Calculated properties

With r2SCAN, we obtain for tetragonal Cu2FeGaSe4 (I-42m) a net magnetic moment μ of 0.54 μ_B/atom.

With HSE06, we obtain for orthorhombic FeHf2Ir3 (Cmmm) (+0.75% uniaxial strain along [001]) a net magnetic moment μ of 0.49 μ_B/atom.

Calculations on trigonal I6Li2Re (P-31m) with LDA (remark: not the ground state) yield a net magnetic moment μ of 0.33 μ_B/atom.

With LDA, we obtain for tetragonal AlAu3Mn2 (P4mm) a net magnetic moment μ of 1.30 μ_B/atom.

Calculations on cubic IrMnSnZr (F-43m) (on the lattice of TiMnIrSn) with SCAN yield a net magnetic moment μ of 0.00 μ_B/atom.

With r²SCAN+SOC, we obtain for trigonal CrGaRh (P3m1) a net magnetic moment μ of 1.12 μ_B/atom.

Calculations on rhombohedral In4Ir2Mn (R-3m) with HSE12s (remark: not the ground state) yield a net magnetic moment μ of 0.58 μ_B/atom.

With GAM, we obtain for trigonal Ag2CrFS2 (P-3m1) (spins up-up-down-down) a net magnetic moment μ of 0.00 μ_B/atom.

With PBEsol, we obtain for trigonal AgBaCoNaO8V2 (P3m1) a net magnetic moment μ of 0.21 μ_B/atom.

With r2SCAN, we obtain for monoclinic Ni4Pd (C2/m) a net magnetic moment μ of 0.67 μ_B/atom.

With LDA, we obtain for tetragonal Co2Ni5Sn (I4/mmm) a net magnetic moment μ of 0.57 μ_B/atom.

Calculations on monoclinic MnPd10 (C2/m) with PBEsol+SOC yield a net magnetic moment μ of 0.45 μ_B/atom.

With PBEsol+U+SOC, we obtain for trigonal Cl6MnSn (P312) (remark: not the ground state) a net magnetic moment μ of 0.62 μ_B/atom.

Calculations on monoclinic Fe3NiPt2 (C2/m) (at 9 GPa) with HSE06 yield a net magnetic moment μ of 1.80 μ_B/atom.

Calculations on tetragonal FeGaPt2 (I4/mmm) (-1% uniaxial strain along [001]) with OFR2 yield a net magnetic moment μ of 0.83 μ_B/atom.

With PBE0, we obtain for triclinic C2CuF6O6S2 (P-1) (-1.5% uniaxial strain along [010]) a net magnetic moment μ of 0.06 μ_B/atom.

With PBEsol, we obtain for cubic Ba2CoO6Ru (Fm-3m) a net magnetic moment μ of 0.53 μ_B/atom.

With rVV10, we obtain for Ti2ZrMoTe8 (P2/m) a net magnetic moment μ of 0.10 μ_B/atom.

With MGGAC, we obtain for FeNi9Zn2 (P4/mmm) (at 2.5 GPa) a net magnetic moment μ of 0.66 μ_B/atom.

Calculations on rhombohedral CsF6Re (R-3m) with r2SCAN yield a net magnetic moment μ of 0.25 μ_B/atom.

With r2SCAN, we obtain for NiCr2SnO6 (R3) (-1.5% biaxial strain in the (11-20) plane) a net magnetic moment μ of 0.40 μ_B/atom.

Calculations on monoclinic S5Se3Sn3V (Cm) with HSE06 yield a net magnetic moment μ of 0.08 μ_B/atom.

With BEEF-vdW, we obtain for CaMn2O3 (Cmmm) (on the lattice of CaCu2O3) a net magnetic moment μ of 1.12 μ_B/atom.

Calculations on FeO2Cl (C2/m) with PBEsol yield a net magnetic moment μ of 0.09 μ_B/atom.